Calculated properties

According to DFT-PBEsol, SrRuO3 (space group R-3c) has a current-weighted carrier mean free path ℓ (300 K) of 4.5 nm and a conductivity spin polarization (σ_maj − σ_min)/(σ_maj + σ_min) of -71 %.